First-principles data

Calculations on BaAg2 [P6/mmm, no. 191] with r²SCAN yield a width of the spectral range with hyperbolic behavior of 0.00 eV, a chroma C* of 6, a CIELAB L* of 81, an a* (redness/greenness) of -3, a b* value of 6 and a minimum plasma energy over polarizations of 3.28 eV. Calculations on YGe2 [I4_1/amd, no. 141] with r²SCAN yield a mass density of 5.96 g/cm3, a formation energy with respect to competing phases of 125 meV atom⁻¹ and a total DOS at the Fermi energy of 0.35 per eV per atom. Calculations on KZn(SO4)Br [P4/n, no. 85] with r²SCAN yield a mean atomic volume of 17.2 A^3/atom. With HSE06, we obtain for CsCaHCl2 [P4/mmm, no. 123] a calculated minimum direct band gap of 4.93 eV.